DFT results

When Li3P(10-10) (P63/mmc)/Ag2ZnSnS4(110) (I-42m) is calculated with r²SCAN+rVV10 with HSE06 band edges, the VBO (Li3P relative to Ag2ZnSnS4) is 1.15 eV and the CBO (Li3P relative to Ag2ZnSnS4) is 1.11 eV.